First-principles data

1. GeSb2Se4, isolated sheet, in-plane strain: +2.4%, biaxial: rev-vdW-DF2 (remark: doubtful) work function 5.23 eV
2. SnTiSSe3, isolated sheet: r2SCAN (remark: doubtful) work function 6.03 eV
3. vanadium trichloride (VCl3), isolated sheet, in-plane strain: -1.2%, biaxial: LDA work function 5.93 eV
4. SnV2S6, sheet: r2SCAN work function 6.21 eV